Simulation summary

compound	case	theory	remark	result
amorphous InGaZnO4 of low density (5.53 g/cm³)	O atom (bonded to 3 In and 1 Zn at 2.06 to 2.23 Å), defect-free, quenched sample 4	LAK on r2SCAN geometries	such values missed their lab check; a learned potential made the glass	¹⁷O C_Q 3.77 MHz
product complex of the gas-phase reaction Al(CH3CH(CH3)O)(CH3)2 + Si(OH)(CH3)(OSiH3)2 → Al(OSi(CH3)(OSiH3)2)(CH3)2 + CH3CH(CH3)OH	singlet; second reactant: a molecular model of a silanol beside a methyl; surface modeled: a low-k organosilicate	PBE0-D3(BJ)//ωB97X-D3(BJ)	not checked against measurements	enthalpy minus the summed enthalpies of the isolated reactants, all at 298 K -150.0 kJ/mol
gaseous SnH3(NHMe)	name: trihydrido(methylamido)tin	ωB97M-V//ωB97X-D3(BJ)	not checked against measurements	vertical ionisation energy (VIE) 8.69 eV; IE_ad 7.96 eV
OH⁻-mediated Si–Sn bond scission in the SiGeSn model cluster Si(OH)3-SnH3 in water	3 further explicit waters, etchant at 1 mol/L, associative path	ωB97M-V/SMD//B3LYP-D4	this method missed its lab check	gas-phase electronic contribution to ΔG‡ at 25 °C 38.8 kJ/mol; continuum solvation correction ΔΔG_solv to the free-energy barrier at 25 °C 12.8 kJ/mol; zero-point correction to the Gibbs free energy barrier at 25 °C -4.5 kJ/mol; thermal enthalpy contribution to ΔG‡ at 25 °C -2.5 kJ/mol; −TΔ‡S (25 °C) 5.3 kJ/mol